Calculated properties

1. MgCd2ZnTe3Se (space group P1): DFT-PBEsol average distance from Se to its 4 nearest neighbors 2.591 angstrom
2. Cd₃ZnTeSe₃ (space group Amm2, #38): DFT (r2SCAN) average distance from Se to its 4 nearest neighbors 2.630 angstrom
3. Cd₄STeSe₂ (space group Pm, #6): DFT (LDA) average distance from Se to its 4 nearest neighbors 2.614 angstrom, average distance from Te to its 4 nearest neighbors 2.750 angstrom
4. In₃GaSe₂S₄ (space group P1, #1): DFT-PBE average distance from Se to its 4 nearest neighbors 2.728 angstrom
5. Mg₃ZnSe₄ (space group Cm, #8): DFT (r2SCAN) average distance from Se to its 4 nearest neighbors 2.544 angstrom
6. MgCdZn₂Se₄ (space group Cm, #8): DFT-PBEsol average distance from Se to its 4 nearest neighbors 2.522 angstrom
7. Cd₃CoSeS₃ (space group Amm2, #38): DFT-PBE average distance from Se to its 4 nearest neighbors 2.607 angstrom